Computed values

Crystal	Space group	System	Functional	Remark	Result
amorphous InGaZnO<sub>4</sub> with 6.9 OH/nm²	-	band of the O-H stretch of weakly hydrogen-bonded OH bonded to Ga and In (one mode per cell) at the reacting site before the step O-H* + O-Si(SiCl3)Cl2* → (O)2Si(SiCl3)Cl* + HCl (earlier: Si2Cl6 binds at O-H and loses Cl as HCl; SiCl3 = trichlorosilyl), cell area 1.2 nm²	PBEsol	one small patch, and a learned potential made the glass	mean length of the stretching bonds 0.982 Å
glassy Ga<sub>2</sub>O<sub>3</sub>	-	O atom (bonded to 3 Ga; 3.12 Å from the defect) at an O vacancy (charge 0; the missing O was bonded to 3 Ga; nearest metals Ga at 1.5 Å, Ga at 1.6 Å, Ga at 2.1 Å, Ga at 3.2 Å and Ga at 3.4 Å)	r2SCAN	not checked against measurements; a learned potential made the glass; with the core hole its sign may differ	initial-state O 1s binding-energy shift (relative to its element's mean in the defect-free film) -0.61 eV; initial-state O 1s binding-energy shift (relative to the same atom without the defect) 0.01 eV
Si<sub>4</sub>O<sub>5</sub>N<sub>2</sub>/Si(001)	-	Si atom (bonded to 1 H at 1.64 Å and 3 Si at 2.31 to 2.33 Å; bonded to the added H; 6.6 Å into the Si from the interface) at interstitial H (charge +1; 5.4 Å into the Si from the interface) in a stack	HSE06	one small model of the interface	intrinsic-atomic-orbital (IAO) charge of Si (ground state) 0.22 e
4H-SiC	P63mc	Mg on Si's site next to O on C's site, 4H polytype, charge 0, on the Si site with 4 C at 1.88 to 1.89 Å and the C site with 4 Si at 1.88 to 1.90 Å	r2SCAN	such values missed their lab check	initial-state Si 2p binding-energy shift from the perfect crystal (one atom 4.0 Å from the defect's centre) -0.35 eV
m-zirconium dioxide	-	calcium incorporated on the zirconium sublattice neighboring an oxygen vacancy, charge -1, spin 1/2, on the O site with 3 Zr at a mean 2.09 Å, about C1 symmetry, nucleus: Zr with 6 O at 2.04 to 2.26 Å, with the most spin	PBEsol on HSE06 geometries	hardly checked against measurements for such a metal; the orbital term is left out, and may be large; the isotropic part lacks core polarization	axial ⁹¹Zr hyperfine coupling b (A∥ = a + 2b) -15.6 MHz
nitrogen dangling bond with two Si neighbours and one Ga neighbour plus an added F atom, near the interface of Si<sub>3</sub>N<sub>4</sub> grown on the polar faces of Al<sub>0.25</sub>Ga<sub>0.75</sub>N	-	a-Si<sub>3</sub>N<sub>4</sub>, 1.4 Å from interface 1 on metal-polar Al<sub>0.25</sub>Ga<sub>0.75</sub>N(0001)	HSE06	one site in one model; a lower structure may be missing; the passivant doesn't stay bonded at the defect; the defect moves or rebonds away from this site; a nearby site is lower; a lower state of another sort isn't counted; this method missed its lab check	transition level above valence band of Al0.25Ga0.75N (0/-1) 1.22 eV
AlN(0001) surface with 3/4 of the topmost Al atoms terminated by OH and the remaining 1/4 by H<sub>2</sub>O	-	O atom (in C2H3O2; bonded to C; accepting 2 H bonds from O) of reacted acetic acid (split into C2H3O2 (on Al) and H (on O)), surface concentration Γ = 1.00 nm⁻²	r2SCAN+rVV10	the slab has an unscreened polarization field; the surface is metastable, as it has a lower form; other products may be lower	bond length O-C 1.24 Å; shortest hydrogen-bond length from H to its acceptor (accepted from O) 1.50 Å; height above the adsorbate-free surface's top heavy atom 1.6 Å
the reaction RhCl(CO)* → RhCl* + CO* on Rh(211) precovered with 5.6 CO per nm²	-	1.07 nm² cell	rev-vdW-DF2	this method missed its lab check on clean surfaces' barriers; an adsorbed state may be short-lived; the saddle has no imaginary mode on a rigid slab; the saddle is mainly another motion than the bond's breaking	activation barrier from the adsorbed reactant 0.15 eV
aqueous [BiBr(H2O)7]²⁺	-	dodecahedral, singlet	ωB97M-V/SMD//B3LYP-D4 with no outer waters	-	HOMO energy -10.104 eV; LUMO energy (may be a diffuse state) 0.308 eV; continuum solvation energy -918.4 kJ/mol; dipole moment (about the center of mass) 13.88 D
Ir(acac)(CO)2 adsorbed on Ir(211) precovered with 2.2 Si per nm²	-	1.82 nm² cell, acac: acetylacetonate	r2SCAN+rVV10//rev-vdW-DF2	the same calculation in rev-vdW-DF2 missed its lab check on clean surfaces	adsorption energy (negative if bound) -4.03 eV
aqueous scission of the Si-Si bond in SiF<sub>2</sub>-Si by OH⁻ together with N(CH<sub>3</sub>)<sub>4</sub>⁺ on the edge of a 10-atom silicon cage terminated with H, a cluster model of Si (100)	-	microsolvated by 3 additional H2O, c(preassociated etchant) = 1 mol/L, competing associative path, not the lowest path found	PBE0-D3(BJ)/SMD//B3LYP-D4	this method missed its lab check; rough, as a constrained structure stands in for a saddle	Gibbs energy barrier at 25 °C (largest rise from the reactants or any minimum reached first) 47.2 kJ/mol
the gas-phase ligand exchange GeH4 + TiCl4 → GeH3Cl + TiHCl3	-	-	PW6B95-D3(BJ)//ωB97X-D3(BJ)	not checked against measurements	activation enthalpy at 298 K (from separated reactants, singlet path) 134.3 kJ/mol
polar o-HfO<sub>2</sub> co-doped on the cation sublattice with Sc (6.25%) and V (6.25%)	-	at zero stress, single quasirandom Hf<sub>28</sub>Sc<sub>2</sub>V<sub>2</sub>O<sub>64</sub> supercell without domain walls, tensor axes: 1 long axis, 3 along P (P = 0 in fluorite)	PBEsol	not checked against measurements	piezoelectric constant d33,f of a clamped film (along c) -4.71 pm/V
reaction MoCp2Cl2(g) + 5/4 H2O(g) → Mo(s) + 7/4 CpH(g) + 5/4 CO(g) + 2 HCl(g)	-	-	rev-vdW-DF2	this method missed its lab check, putting depositions too far uphill	electronic reaction energy 3.14 eV; reaction free energy with each gas at 1 bar (200 °C) 0.67 eV; reaction free energy with each gas at 1 bar (300 °C) 0.23 eV; reaction free energy with each gas at 1 bar (400 °C) -0.21 eV
Ti<sub>2</sub>N (dititanium nitride)	P4<sub>2</sub>/mnm	iron interstitial defect	RPBE on r2SCAN geometries	not checked against measurements	solution energy (against bulk Fe) 3.30 eV
[Ag(C<sub>3</sub>H<sub>3</sub>N<sub>2</sub>)<sub>2</sub>]⁻(aq)	-	linear, singlet, ligand bound by 2 ring N; ligand, in any protonation state: imidazole	ωB97M-V/SMD//B3LYP-D4 with no outer waters	-	Wiberg bond order from Ag to the ligand's ring N 0.32